Computed values

one In adatom at the triangular-microfaceted B step of the Ru(0001) surface
functional: DFT (PBEsol)
distance to the nearest Ru atom (at the step's foot): 2.78 Å
Bader charge (at the step's foot): 0.33 e
magnitude of its Hirshfeld spin moment (at the step's foot): 0.00 μB

clean Si₀.₅Ge₀.₅(100)-p(2×2) with buckled dimers, B atom (in BF2; bonded to 2 F, and to Ge of the surface) of reacted BF3 (split into BF2 (on Ge) and F (on Si)), adsorbed at a surface density of 0.82 × 10¹⁴ per cm²
functional: r2SCAN on r2SCAN+rVV10 geometries
remark: one random arrangement of the alloy; other products may be lower
Bader charge of B (ground state): 1.58 e

corundum (Al₂O₃), fluorine substitutional on oxygen (F_{O}), net spin moment: 1 μB for charge 0, 0 μB for charge -1
functional: r2SCAN meta-GGA
remark: one charge is never the lowest (negative U); it has rearranged away from the named sites; one vibration describes it poorly; from an extrapolated curve; such barriers missed their lab check, and real ones can be far lower
classical capture barrier from the configuration-coordinate curves (electron capture at charge 0): 0.39 eV
Marcus capture barrier (electron capture at charge 0): 0.24 eV
Marcus capture barrier (hole capture at charge -1): 1.60 eV

amorphous InGaZnO_x (In/Ga/Zn molar ratio 1/4/1), In atom (bonded to 5 O at 2.09 to 2.16 Å), melt-quench model no. 8, without defects
functional: r2SCAN meta-GGA
remark: such values missed their lab check, which had only other elements; a learned potential made the glass
quadrupole coupling C_Q of ¹¹⁵In: 120 MHz
field-gradient asymmetry η: 0.62

Si-O bond breaking by H₃PO₄(aq) in SiO₂ modeled as a Si(OH)₂F-OSiH₃ cluster, 1 additional explicit water molecule(s), etchant 1 mol/L, associative pathway
functional: ωB97M-V/SMD//B3LYP-D4
remark: this method missed its lab check
Gibbs energy barrier at 25 °C (largest rise from the reactants or any minimum reached first): 57.5 kJ/mol
log10 of the Eyring rate per bond in s⁻¹ (25 °C, 1 mol/L of etchant): 2.7
log10 of the second-order Eyring rate constant per bond in L mol⁻¹ s⁻¹ (25 °C, dilute limit): 2.7

clean Si(001)-(2×1) surface, band of the scissor of GeH2 bonded to two Ge (mixed with the scissor of GeH2 bonded to Ge; one mode per cell) at the reacting site after the step Ge2H6(g) → Ge2H5* + H* (at the two atoms of one dimer (bare Si and bare Ge)), cell covering 2.4 square nanometres
functional: DFT (PBEsol)
remark: not checked against measurements; the product may have lower forms; rough, from few k-points
infrared intensity (per cell, summed over both in-plane directions): 110 km/mol

hydroxyl-covered monoclinic HfO₂(1̄11) with OH densities of 2.3 nm⁻² (terminal) and 2.3 nm⁻² (bridging), surface O atom (bonded to 3 Hf, and to Ge of the adsorbate; 1.0 Å below the adsorbate-free surface's top heavy atom) beside intact adsorbed GeCl4, adsorbed at a surface density of 0.76 × 10¹⁴ per cm²
functional: r2SCAN ΔSCF on r2SCAN+rVV10 geometries
remark: its lab check passed, but had no case like this; at best metastable, as a reacted form is lower
core-level O 1s binding energy (from the vacuum level of the adsorbate-free surface, calibrated to one measured line): 535.58 eV
core-level O 1s binding-energy shift (relative to the substrate's own line): 0.37 eV
initial-state part of the O 1s shift (relative to the substrate's own line): 0.43 eV
final-state (screening) part of the O 1s shift (relative to the substrate's own line): -0.06 eV

aluminum on the zinc site near the interface of a-Al₂O₃ on a-InGaZn₄O₇, 2.4 Å into the amorphous InGaZn4O7 from interface 2, at a site bonded to 4 O, Fermi level at the VBM of amorphous InGaZn4O7, against fcc Al and hcp Zn
functional: HISS
remark: one site in one model; a hybrid's energy for a metal is a doubtful reference; not checked against measurements
formation energy (charge +1): -6.77 eV

amorphous ternary oxide containing indium and zinc in a mole ratio of 1 to 1, In atom (bonded to 5 O; to 6 O without the defect; 2.85 Å from the defect) at an O vacancy holding two H (charge 0; as two H on metals; the missing O was bonded to 3 In and 1 Zn; nearest metals Zn at 1.9 Å, In at 2.1 Å, In at 2.2 Å, In at 2.8 Å and In at 3.0 Å)
functional: r2SCAN meta-GGA
remark: such values missed their lab check, which had only other elements; a learned potential made the glass
quadrupole coupling C_Q of ¹¹⁵In: 141 MHz
field-gradient asymmetry η: 0.12

4H-SiC, defect pair of a titanium substitutional on silicon and a hydrogen interstitial (Ti_{Si}–Hᵢ), quasi-cubic (k) Si site, total magnetic moment 1 μB for q = 0 and 0 μB for q = -1, metastable configuration for q = 0
functional: DD-r2SCAN + one-dimensional multiphonon theory with HSE06 coupling
remark: one charge is never the lowest (negative U); such values missed their lab check badly, and real capture can be far faster
direct multiphonon capture cross-section at 300 K (hole capture at charge -1): 6.8e-15 cm²

the reaction MoO2I2* → MoO2I* + I* on Mo(110) precovered with 14.3 Zn per nm², 1.12 nm² cell
functional: harmonic transition-state theory on RPBE//rev-vdW-DF2
remark: may be too fast, as any rise to the separated fragments isn't counted
log10 of the reaction probability per collision from the gas (300 °C): -6.1

reaction Ni(CH2CHCH2)(Cp)* → Ni(CH2CHCH2)* + (Cp)* on Ni/Si-terminated NiSi(111) precovered with 5.2 Cl per nm², 1.16 nm² of surface per periodic cell
functional: RPBE//rev-vdW-DF2
remark: the saddle has no imaginary mode on a rigid slab; the layer rearranges into a higher form than its reference, and a lower one may exist; the search may have missed a lower arrangement of the layer; DFT didn't follow the whole path; the reactant is unbound in this method, so this means little
activation barrier from the adsorbed reactant: 1.87 eV

uncharged 180° DW in SnS-type PbGeTe₂ monolayer (top sublayer Ge/Te, bottom sublayer Pb/Te), wall begun between two rows, 2 walls / 10 cells
functional: r2SCAN+rVV10
remark: not checked against measurements; the wall may be at a saddle, and functionals differ widely
wall energy (negative if stripes are preferred): 51.88 meV/Å
wall width (from the steepest gradient between rows): 3.7 Å
peak polar displacement between the walls as a share of the uniform layer's: 1.1

amorphous ternary oxide containing indium and gallium in a mole ratio of 1 to 1, O atom (bonded to 2 In and 1 Ga; 3.31 Å from the defect) at two interstitial H from a split H2 (charge 0; as one H on metal and a hydroxyl; the metals nearest to either H are In at 1.8 Å, Ga at 2.3 Å, In at 2.7 Å, In at 2.7 Å and In at 2.8 Å)
functional: HSE06 on r2SCAN geometries
remark: such values missed their lab check; a learned potential made the glass
quadrupole coupling C_Q of ¹⁷O: 7.47 MHz

Cl dopant at the O site of amorphous In-Ga-O with cation ratio In:Ga = 1:5, mean across sites
functional: r2SCAN + transition-state theory
remark: a learned potential made the glass; not checked against measurements; a lower hop is often missed; one hop doesn't show how mobile it is
log10 of the lowest-barrier hop's rate per second (charge +1, Cl moves to another place, at 100 °C): -14.4
log10 of the lowest-barrier hop's rate per second (charge +1, Cl moves to another place, at 250 °C): -6.5
log10 of the lowest-barrier hop's rate per second (charge +1, Cl moves to another place, at 400 °C): -2.1

Mg1 Se2 Zn1 [P4̄m2, no. 115], chromium substitutional on magnesium (Cr_{Mg}), ordered phase of the alloy
functional: HSE06 hybrid DFT
remark: this method missed its lab check on levels
emission width at 300 K (electron capture at charge +1): 0.37 eV

reaction Zr(cyclo[CCHCHCHCH])(N(CH3)2)3* → Zr(N(CH3)2)3* + cyclo[CCHCHCHCH]* on Al-terminated D023-ZrAl3(110)
functional: rev-vdW-DF2
Zr-C distance in the transition state (breaking bond): 3.38 Å
magnitude of the transition state's imaginary frequency (rigid slab): 68 cm-1
net Bader charge on the adsorbate in the transition state: -1.83 e
zero-point correction to the forward barrier: -0.01 eV

Ta(CH₃)₃Cl₂(ads) → Ta(CH₂)(CH₃)₂Cl₂(ads) + H(ads) on TaSi₂(101̄2) (Si termination, I precoverage 6.5 nm⁻²), 1.53 nm² of surface per periodic cell
functional: harmonic transition-state theory on r2SCAN+rVV10//rev-vdW-DF2
remark: the same calculation in rev-vdW-DF2 missed its lab check on clean surfaces' barriers; the surface itself rearranges; the layer rearranges into a higher form than its reference, and a lower one may exist; the search may have missed a lower arrangement of the layer; may be too fast, as any rise to the separated fragments isn't counted
log10 of the reaction probability per collision from the gas (300 °C, if the layer doesn't block it): -22.1

HCO* dissociating to CO* + H* on Al/Cu-terminated θ-CuAl₂(101)
functional: harmonic transition-state theory on rev-vdW-DF2
remark: this method missed its lab check on barriers
log10 of the backward rate constant in s⁻¹ (300 °C, per site at unit coverages): 7.2

β-Si3N4(0001) with 6.0 NH2 and 6.0 NH per nm², band of the N-H stretch of hydrogen-bonded NH2 bonded to Hf and Si (one mode per cell) at the reacting site after the step N-HfCl2(NH2)* + NH3 → N-HfCl(NH2)2* + HCl (earlier: HfCl4 binds at N-H and loses Cl as HCl, then NH3 replaces the grafted group's Cl with NH2, releasing HCl), 1.5 nm² cell
functional: DFT (PBEsol)
remark: not checked against measurements; the product may have lower forms
infrared intensity (per cell, field normal to the surface): 17 km/mol

C1 W2 [P3̄1m, no. 162], dissolved Li, chemical-potential range limited by precipitation of the pure elements or by vacancies forming spontaneously, without other compounds as competing phases
functional: r2SCAN meta-GGA
remark: not checked against measurements
equilibrium activation energy of diffusion as an interstitial, from its most stable site (W-rich): 4.77 eV
equilibrium activation energy of diffusion as an interstitial, from its most stable site (C-rich): 4.81 eV

GaN(101̄0) surface with one NH₂ bonded to each topmost Ga atom and one H to each topmost N atom, reaction NH2* + H2O2 → OOH* + NH3 (surface group's replacement), calculated in a cell of 0.99 square nanometers
functional: HSE06-D3(BJ)//r2SCAN+rVV10
calculated gap of the thin slab with its surface states (before the step): 3.57 eV
highest occupied level of the slab (before the step, relative to vacuum): -5.72 eV
lowest unoccupied level of the slab (before the step, relative to vacuum): -2.15 eV
calculated gap of the thin slab with its surface states (after the step, with any gaseous product gone): 3.58 eV
highest occupied level of the slab (after the step, with any gaseous product gone, relative to vacuum): -5.84 eV
lowest unoccupied level of the slab (after the step, with any gaseous product gone, relative to vacuum): -2.27 eV

reaction Rh(EtCp)(cod)* + O* → Rh(EtCp)* + cyclo[CH(O)CH2CH2CHCHCH2CH2CH]* on Rh(211) precovered with 7.9 O per nm², 1.78 nm² cell, cod: 1,5-cyclooctadiene
functional: optB88-vdW//rev-vdW-DF2
remark: the same calculation in rev-vdW-DF2 missed its lab check on clean surfaces' barriers; the layer rearranges into a higher form than its reference, and a lower one may exist; the barrier may be too high, as the path starts above the reactants' lowest state; only an estimate, as no saddle converged
activation barrier from the separately adsorbed reactants: 2.23 eV

aqueous cleavage of the Ge-Ge bond of GeH3-GeH3 (a cluster model of germanium) by acid hydrolysis with H3O⁺, reactants plus 3 explicit H2O, etchant conc. 1 M, direct non-adduct route
functional: ωB97M-V/SMD//B3LYP-D4
remark: this method missed its lab check
Gibbs energy of the reactant complex relative to the separated reactants (25 °C): 34.4 kJ/mol
Gibbs energy of the transition state relative to the separated reactants (Ge-O forms, Ge-Ge breaks and 2 H transfers, 25 °C): 192.7 kJ/mol
Gibbs energy of the product complex relative to the separated reactants (25 °C): 41.2 kJ/mol